With MN12-SX, we obtain for orthorhombic ordered Ge0.5Si0.5O2 [Cmmm] (biaxial ε∥ = -0.8%, (010) plane) a calculated Eg of 5.41 eV.

Calculations on anatase TiO2 [I41/amd] (+3% shear strain between [100] and [001]) with PBEsol yield a calculated Eg of 2.11 eV. In the lab, unstrained TiO2 (anatase, I41/amd) shows a band gap of 3.2 eV.

With HSEsol+SOC, we obtain for hexagonal Ru3Mo [P63/mmc] a calculated Eg of 0.00 eV.

Calculations on Bi2SiO5 [Cmc21] (-1.5% biaxial strain in the (100) plane, other dimensions held) with revTPSS yield a calculated Eg of 3.00 eV.